{"formula": "monoclinic RbTl2InBr4", "sg": "#10", "case": "Hg(Tl) (site 1 of 2), site fraction 1/8", "xc": "GGA-PBEsol", "calculated largest energy gap near the Fermi level [eV]": 1.419, "calculated occupied-unoccupied gap [eV]": 0.000}
{"formula": "rhombohedral NiCdF6", "sg": "#148", "case": "Ni(i)[0], vs. pure elements, 32 atoms/cell", "xc": "MS2", "remark": "doubtful: it includes the strain energy of another functional's geometry", "formation energy E_f [eV]": -2.86}